Calculated properties

crystal, symmetry, system, method, remark, result, measured
gaseous TiF4(NH3), -, name: amminetetrafluorotitanium, G0W0@ωB97X-D3(BJ)//ωB97X-D3(BJ), not checked against measurements, "binding energy of occupied level 7 (counted from the highest, with levels of like energy grouped) 18.6 eV; binding energy of occupied level 8 (counted from the highest, with levels of like energy grouped) 29.7 eV; binding energy of occupied level 9 (counted from the highest, with levels of like energy grouped) 35.5 eV; binding energy of occupied level 10 (counted from the highest, with levels of like energy grouped) 36.1 eV", -
low quartz (silicon dioxide), -, "defect pair of a Cu interstitial defect and a Sn-on-Si substitution, charge +2, spin 1/2, about C1 symmetry, nucleus: O with 2 Si at 1.68 Å and 1 Cu at 1.91 Å, 1.91 Å from the atom with the most spin", r²SCAN on HSE06 geometries, -, quadrupole coupling eQVzz/h of ¹⁷O 5.25 MHz; net spin on the atom (in its Voronoi cell) 0.060 electrons, -
interstitial H in amorphous In-Sn oxide (In:Sn = 9:1), -, mean over samples, HISS + transition-state theory with r²SCAN prefactors, "a learned potential made the glass; the activation energy is too high, to judge by measurements on In-Ga-Zn oxides", "log10 of the defect's diffusivity in cm²/s (charge +1, at 100 °C) -18.2; log10 of the defect's diffusivity in cm²/s (charge +1, at 200 °C) -14.6; log10 of the defect's diffusivity in cm²/s (charge +1, at 300 °C) -12.2; log10 of the defect's diffusivity in cm²/s (charge +1, at 400 °C) -10.6", -
cubic indium(III) phosphide, F-43m, "defect pair of an O-on-P substitution and a N-on-P substitution, charge 0, spin 1/2, about Cs symmetry, nucleus: N with 4 In at 2.23 to 2.25 Å, part of the defect, 2.25 Å from the atom with the most spin", r²SCAN on HSE06 geometries, in a test radical the isotropic part was over 25% off the all-electron value, isotropic ¹⁴N hyperfine coupling a 46.7 MHz; axial ¹⁴N hyperfine coupling b (A∥ = a + 2b) 3.48 MHz, -
amorphous HfO2 with 6.7 F atoms/nm², -, "Cl atom (bonded to Ti; Cl-Ti 2.20 Å) of intact adsorbed TiCl4, θ = 0.84 nm⁻²", HSE06 ΔSCF on r²SCAN+rVV10 geometries, "not checked against measurements; one small patch, and a learned potential made the glass; the surface is metastable, as it has a lower form; a bond of the surface opens", core-level Cl 2p3/2 binding-energy shift (relative to Cl bonded to Ti in gaseous TiCl4) -2.33 eV, -
Ta, Im-3m, "Ti migration by the vacancy mechanism, path: the lowest for long-range travel, on Ta's site, paired with a vacancy of Ta", PBEsol, a rival form or path lies close; this method missed its lab check, lowest principal value of the saddle's elastic dipole less the ground state's orientation average (positive if it expands the crystal) -4.2 eV; middle principal value of the saddle's elastic dipole less the ground state's orientation average (positive if it expands the crystal) 1.4 eV; highest principal value of the saddle's elastic dipole less the ground state's orientation average (positive if it expands the crystal) 2.0 eV, -
diamond cubic elemental silicon, Fd-3m, "defect pair of interstitial Si and a substitutional Au dopant, total spin moment of 0 μB in the +1 charge state and 1 μB in the 0 charge state", DD-r²SCAN, it has rearranged away from the named sites; one charge is never the lowest (negative U), mass-weighted displacement ΔQ between the charge states (+1/0) 16.39 amu^½ Å; largest displacement of an atom between the charge states (+1/0) 1.14 Å, -
step H2O* + Br* → HBr* + OH* on Mo5Si3(110) with Si termination, -, -, harmonic transition-state theory on optB88-vdW//rev-vdW-DF2, "the same calculation in rev-vdW-DF2 missed its lab check on barriers; the path's real top is probably higher; only an estimate, as no saddle converged", "log10 of the forward rate constant in s⁻¹ (200 °C, per site at unit coverages) 4.3; log10 of the forward rate constant in s⁻¹ (300 °C, per site at unit coverages) 5.9; log10 of the forward rate constant in s⁻¹ (400 °C, per site at unit coverages) 6.9; log10 of the backward rate constant in s⁻¹ (300 °C, per site at unit coverages) 12.5", -
β-Si3N4(0001) with surface densities of 6.0 nm⁻² for NH2 and 6.0 nm⁻² for NH, -, "band of the wag of H bonded to two B (mixed with the twist of BH2 bonded to B and N; wag of BH2 bonded to B and N; one mode per cell) at the reacting site after the step N-H* + B2H6 → N-B2H5* + H2, cell area 1.5 nm²", rev-vdW-DF2, such values missed their lab check in r2SCAN+rVV10; the product may have lower forms, harmonic wavenumber 1046 cm-1, -
a single Na adatom on bare monoclinic ZrO2(-111), -, -, HSE06+D3(BJ)//r²SCAN+rVV10, the same calculation in r2SCAN+rVV10 missed its lab check on metal adatoms, adsorption energy from the free atom (negative if bound) -0.974 eV, -
reaction Co(tmeda)Cl2* → Co(tmeda)Cl* + Cl* on Si-terminated CoSi2(111) precovered with 6.1 Co per nm², -, "1.49 nm² cell, tmeda: tetramethylethylenediamine", harmonic transition-state theory on optB88-vdW//rev-vdW-DF2, "the same calculation in rev-vdW-DF2 missed its lab check on clean surfaces' barriers; an adsorbed state may be short-lived; the saddle has no imaginary mode on a rigid slab; may be too fast, as any rise to the separated fragments isn't counted", log10 of the forward rate constant in s⁻¹ (200 °C) 12.4; log10 of the forward rate constant in s⁻¹ (300 °C) 12.4; log10 of the forward rate constant in s⁻¹ (400 °C) 12.4, -
amorphous oxide with a metal composition of In:Ga:Zn = 2:1:3, -, "Zn atom (bonded to 4 O at 1.94 to 2.05 Å), defect-free, melt-quenched sample 6", r2SCAN, such values missed their lab check; a learned potential made the glass, quadrupole coupling C_Q of ⁶⁷Zn 23.7 MHz; field-gradient asymmetry η 0.43, -
amorphous oxide with a metal composition of In:Ga:Zn = 2:3:1, -, "Ga atom (bonded to 4 O at 1.84 to 1.96 Å), defect-free, melt-quenched sample 3", r2SCAN, such values missed their lab check; a learned potential made the glass, quadrupole coupling C_Q of ⁷¹Ga -23.9 MHz; field-gradient asymmetry η 0.23, -
Ru(0001) slab with a single H-for-Ru substitution at 2.1 Å depth, -, "H off-centre in the vacancy, vacancy formation energy included", RPBE on rescaled rev-vdW-DF2 geometries, the same calculation in rev-vdW-DF2 missed its lab check on pure metals, "substitution energy (H taken from gaseous ½ H2, Ru returned to solid Ru) 2.23 eV; segregation energy (from the like site 4.2 Å deep, negative if this site is favored) -0.26 eV", -
sphalerite-type cadmium(II) telluride, -, N-on-Te substitution, DD-RSH-CAM + a hydrogenic model with r²SCAN's band mass, "spin-orbit coupling matters here, and is left out; this method missed its lab check", transition level above valence band (0/-1) 0.07 eV; transition level below conduction band (0/-1) 1.89 eV, "CdTe (F-43m): defect level above the valence band = 56 meV (for N, acceptor, photoluminescence), defect level above the valence band = 56 meV (for N, shallow acceptor, Te site)"
hafnium zirconate (HfZrO4), Pc, "defect pair of a W-on-Hf substitution and a La-on-Zr substitution, polar orthorhombic phase, Hf and Zr in alternate (001) planes, charge -1, spin 1, about C1 symmetry, nucleus: W with 7 O at 1.93 to 2.26 Å, part of the defect and with the most spin", PBEsol on HSE06 geometries, "transition-metal guests' couplings missed their lab check; the orbital term is left out, and may be large; the isotropic part lacks core polarization", axial ¹⁸³W hyperfine coupling b (A∥ = a + 2b) 8.80 MHz, -
pristine (10-10) face of GaN, -, "ordered monolayer of the alcohol C8H18O (R-OH → RO* + H*, R = octyl, H* on a surface anion), Γ = 2.43 molecules nm⁻², 2/cell", r²SCAN+rVV10 on rev-vdW-DF2 geometries, not checked against measurements, "reaction energy per molecule (from the uncoated surface and the gas, negative if favourable) -3.14 eV", -
NH3-facilitated reaction of water with GeH3-H that breaks the Ge–H bond in aqueous solution, -, "1 M etchant, +3 explicit H2O, direct reaction, no adduct formed", ωB97M-V/SMD//B3LYP-D4, this method missed its lab check; ωB97M-V's barriers for Ge and SiGe are far above those from measured etch rates, "Gibbs energy barrier at 25 °C (largest rise from the reactants or any minimum reached first) 151.0 kJ/mol; log10 of the Eyring rate per bond in s⁻¹ (25 °C, 1 mol/L of etchant) -13.7; log10 of the second-order Eyring rate constant per bond in L mol⁻¹ s⁻¹ (25 °C, dilute limit) -13.7", -
the reaction MoH2Cp2* → MoH2(cyclo[CCHCHCHCH])(Cp)* + H* on Mo(111), -, -, r²SCAN+rVV10//rev-vdW-DF2, "the same calculation in rev-vdW-DF2 missed its lab check; an adsorbate's ring lies on the surface, and has nearly left its metal; it probably has a faster way to split; only an estimate, as no saddle converged; further bonds break past the saddle", activation barrier from the adsorbed reactant 1.31 eV, -
non-crystalline In-Zn oxide of metal composition In:Zn = 2:1, -, "O atom (bonded to 2 In and 2 Zn; 2.19 Å from the defect) at interstitial H (charge -1; as a hydroxyl; nearest metals Zn at 2.5 Å, Zn at 2.6 Å, Zn at 2.6 Å, In at 2.7 Å and In at 2.8 Å)", r2SCAN, "not checked against measurements; a learned potential made the glass; it may ionize in a larger cell; metals trap two of the electrons, and in HSE06 such forms are almost never as stable as charge +1; without the cell's charged background, about 0.2 eV higher per unit of positive charge; with the core hole its sign may differ", initial-state O 1s binding-energy shift (relative to its element's mean in the defect-free film) 0.40 eV; initial-state O 1s binding-energy shift (relative to the same atom without the defect) -0.12 eV, -
"a-InGaZnO4 dosed with 6.0 HBr per nm², starting from the bare surface", -, "recoil ejection of Br from the surface, single trajectory, topmost Br bonded to 1 surface Zn atom and given 4.982 eV of kinetic energy along the outward normal, 1.16 nm² supercell, T = 0 K", r²SCAN molecular dynamics, a learned potential made the glass, kinetic energy of the Br along the normal (at 14.8 fs) 4.36 eV; kinetic energy of the Br along the normal (at 31.3 fs) 3.36 eV; kinetic energy of the Br along the normal (at 50.8 fs) 2.44 eV; kinetic energy of the Br along the normal (at 73.3 fs) 1.72 eV; kinetic energy of the Br along the normal (at 100.3 fs) 1.18 eV; kinetic energy of the Br along the normal (at 131.8 fs) 0.86 eV, -
reaction Co(iPr-dad)2* → Co(iPr-dad)* + iPr-dad* on Co/Si-terminated CoSi(100) precovered with 20.5 Co per nm², -, "1.56 nm² cell, iPr-dad: 1,4-diisopropyl-1,4-diazabutadiene", harmonic transition-state theory on rev-vdW-DF2, "this method missed its lab check on clean surfaces' barriers; the barrier may be far too high, as the path may not begin at the reactant's lowest pose; the surface itself rearranges; DFT didn't follow the whole path; may be too fast, as any rise to the separated fragments isn't counted", log10 of the forward rate constant in s⁻¹ (200 °C) -20.2; log10 of the forward rate constant in s⁻¹ (300 °C) -14.5; log10 of the forward rate constant in s⁻¹ (400 °C) -10.4; log10 of the reaction probability per collision from the gas (300 °C) 0.0, -
zinc-blende gallium(III) phosphide, F-43m, "Nb-on-Ga substitution, charge +1, spin 1/2, about D2d symmetry, nucleus: Ga with 4 P at 2.35 to 2.38 Å, 3.91 Å from the atom with the most spin, mean of 8 alike", DD-PBE0 on HSE06 geometries, -, net spin on the atom (in its Voronoi cell) 0.015 electrons, -
reaction ZrCpCl3* + Si* → ZrCpCl2* + SiCl* on Si-terminated ZrSi2(021) (axes c < a < b), -, -, rev-vdW-DF2, -, Zr-Cl distance in the transition state (breaking bond) 2.64 Å; Cl-Si distance in the transition state (forming bond) 2.46 Å; magnitude of the transition state's imaginary frequency (rigid slab) 28 cm-1; net Bader charge on the adsorbate in the transition state -0.32 e; zero-point correction to the forward barrier -0.01 eV, -